Simulation summary

We ran r2SCAN on HSE06 geometries on Pt on Mg's site in MgO (Fm-3m) (charge 0, spin 1, about Oh symmetry) and found that its net spin on all the Mg atoms is 0.02 electrons, its net spin on all the O atoms is 0.67 electrons and its net spin on all the Pt atoms is 1.31 electrons.
When a Mg substitutional on Si next to a Ti substitutional on Si in β-silicon nitride (charge state -1, total spin 1/2, approximate point group C1) is calculated with DD-PBE0 on HSE06 geometries, the net spin on all the Mg atoms is 0.00 electrons, the net spin on all the N atoms is 0.99 electrons, the net spin on all the Si atoms is 0.01 electrons and the net spin on all the Ti atoms is 0.00 electrons.